r2SCAN predicts that Ca₃MgO₄ (space group Pmmm) (remark: has imaginary modes; without LO-TO splitting) has a highest Γ-point phonon frequency of 539 1/cm.
r²SCAN+rVV10 predicts that GeSe₂ (space group Ibam) has a highest phonon frequency ω_max of 335 1/cm, an average phonon frequency of 159 1/cm, a Debye temperature θD from the average phonon frequency of 304 K, a widest phononic band gap of 0 1/cm, a vibrational zero-point energy of 29.5 meV atom⁻¹ and a constant-volume specific heat (Cv, 298 K) of 0.304 J/g·K.
r²SCAN+rVV10 and r²SCAN predicts that HgP₂ (space group R3m) (remark: signs depend on the cell's orientation) has an e15 component of the piezoelectric stress tensor of -0.15 C m⁻², an e22 component of the piezoelectric stress tensor of 0.12 C m⁻², an e31 component of the piezoelectric stress tensor of -0.04 C m⁻² and an e33 component of the piezoelectric stress tensor of -0.07 C m⁻².
r²SCAN+U predicts that huebnerite MnWO₄ (300 K) has a median mean free path Λ of thermal energy carriers of 21 nm, a median group velocity vg of the heat carriers of 2.6 km s⁻¹ and a median relaxation time of heat-carrying phonons of 7.4 ps.
r²SCAN+rVV10 and r²SCAN gives Ca₃As₂P (space group P-62m) (remark: signs depend on the cell's orientation) a piezoelectric coefficient d11 of -0.3 pC/N.
r²SCAN with spin–orbit coupling predicts that electrons in the conduction band of ordered Ba₀.₂₅Sr₀.₇₅TiO₃ (space group I4mm) has a thermopower S with 1e+18 carriers/cm³ at 600 K of -629 uV/K, a thermopower S with 1e+19 carriers/cm³ at 600 K of -432 uV/K, a thermopower S with 1e+20 carriers/cm³ at 600 K of -244 uV/K and a thermopower S with 1e+21 carriers/cm³ at 600 K of -112 uV/K.
r2SCAN predicts that BaAl₂GeS₆ (space group P1) has a barium phonon band centre of 53 1/cm, an aluminum phonon band centre of 337 1/cm, a germanium phonon band centre of 214 1/cm and a sulfur phonon band centre of 248 1/cm.
r²SCAN+rVV10 gives Ba2LuInSe5 (space group Cmc21) a nonpolar reference energy per atom above the polar state of 85.5 meV atom⁻¹.
r²SCAN+U predicts that tavorite-type Fe(SO4)(OH) (space group C2/c) has a calculated direct band gap of 2.76 eV.
r2SCAN predicts that In₂(TeO₃)₃ (space group Pnma) has a frequency of the strongest IR mode of 473 1/cm, an IR intensity of the most intense mode of 1544 km/mol, a total IR intensity of 11469 km/mol and a highest infrared-active longitudinal optical mode frequency of 736 1/cm.
r²SCAN+U gives MgInTiS₄ (space group Imma) (remark: without LO-TO splitting) a highest Γ-point phonon frequency of 367 1/cm.
r2SCAN predicts that MgInF₅ (space group C2/c) has a one-dimensional rms displacement of Mg atoms at 0 K of 0.049 angstrom, a one-dimensional rms displacement of In atoms at 0 K of 0.034 angstrom and a one-dimensional rms displacement of F atoms at 0 K of 0.067 angstrom.